Q: What does DD-RSH-CAM give for interstitial N in MgZnSe2 (space group P-4m2) (an ordered alloy)?
A: The nearest-neighbour N–Se distance, charge state +2 is 1.69 angstrom, the nearest-neighbour N–Se distance, charge state +1 is 1.71 angstrom, the nearest-neighbour N–Se distance, charge state 0 is 1.81 angstrom and the nearest-neighbour N–Zn distance, charge state -1 is 1.93 angstrom.